First-principles data

According to r2SCAN+rVV10, the reaction Hf(OiPr)4 → C12H27HfO4* + H* (by C-H scission; Hf(OiPr)4 = tetraisopropoxohafnium) on clean Ru(0001) (1.57 nm² of surface per supercell) has a d_TS(C–H) of the bond cleaved in the reaction of 1.48 Å, a lower bound on the imaginary frequency along the reaction coordinate at the transition state of 867 cm⁻¹ and a zero-point vibrational energy (ZPVE) correction to the transition-state energy vs separated reactants of -0.21 eV.